Calculated properties

- Zr2SSeTe2 [#156], external pressure of 1 GPa: HSE06+D3(BJ) DOS within ~0.2 eV of EF 0.130 states/eV per atom
- Ni2PdCo2 [#12]: hybrid DFT (HSE06) DOS within ~0.2 eV of EF 0.268 states/eV per atom, near-EF spin polarization -16.09 %, largest on-site spin moment 2.350 Bohr magnetons
- Al4Ga2PdY [#123]: hybrid DFT (HSE06) DOS within ~0.2 eV of EF 0.148 states/eV per atom
- ZrTiTe4 [P2/m]: DFT-LDA (remark: doubtful) DOS within ~0.2 eV of EF 0.379 states/eV per atom
- Mn2GaB6 [R-3m], on the lattice of Al2GaB6: DFT (r2SCAN) DOS within ~0.2 eV of EF 0.351 states/eV per atom, near-EF spin polarization 21.15 %, largest on-site spin moment 3.558 Bohr magnetons
- InAgLaSr [#216]: DFT (r2SCAN) DOS within ~0.2 eV of EF 0.705 states/eV per atom, mean magnitude of the group velocity on the Fermi surface 4.218 10⁵ m/s, direction-averaged Drude plasma frequency 3.989 eV
- Zn2AuZr [#225], lattice parameters set to TiAuZn2 values: vdW-DF-cx DOS within ~0.2 eV of EF 0.470 states/eV per atom, mean magnitude of the group velocity on the Fermi surface 4.634 10⁵ m/s
- SnCuLa [#186]: DFT (PBEsol) DOS within ~0.2 eV of EF 0.215 states/eV per atom, polycrystalline shear modulus in the Voigt-Reuss-Hill approximation 39.48 GPa, E_VRH 99.89 GPa, C11 144.9 GPa, C12 55.77 GPa, C13 56.13 GPa
- CuY2Mg [#99], lattice parameters set to MgY2Ag values: DFT (PBEsol) (remark: doubtful: two programs disagree under PBEsol) DOS within ~0.2 eV of EF 1.089 states/eV per atom, largest on-site spin moment 0.262 Bohr magnetons, direction-averaged Drude plasma frequency 3.655 eV, c-axis Drude plasma frequency 3.096 eV, orientation-averaged ρλ product 13.32 10⁻¹⁶ Ω m², in-plane ρ0 × λ (⊥ c) 11.73 10⁻¹⁶ Ω m²
- Sr2Cd4AlInSi2 [C2], at 0.5 GPa: hybrid DFT (HSE06) DOS within ~0.2 eV of EF 0.189 states/eV per atom
- Sn2Ni2CuAg3 [#38]: rev-vdW-DF2 DOS within ~0.2 eV of EF 0.469 states/eV per atom
- CaScSe2 [P4/mmm]: rSCAN DOS within ~0.2 eV of EF 0.420 states/eV per atom, mean magnitude of the group velocity on the Fermi surface 5.527 10⁵ m/s
- GaNi2Y [#166]: hybrid DFT (HSE06) DOS within ~0.2 eV of EF 0.469 states/eV per atom, mean magnitude of the group velocity on the Fermi surface 6.007 10⁵ m/s, polycrystalline shear modulus in the Voigt-Reuss-Hill approximation 44.14 GPa, E_VRH 115.2 GPa, C11 202.6 GPa, C12 84.76 GPa
- Ti3C [#167], lattice parameters set to Ti3O values: DFT (PBEsol) DOS within ~0.2 eV of EF 0.782 states/eV per atom
- GaSb [R-3m]: BEEF-vdW DOS within ~0.2 eV of EF 0.049 states/eV per atom
- Zn2AuLaGe [#44]: N12-SX DOS within ~0.2 eV of EF 0.275 states/eV per atom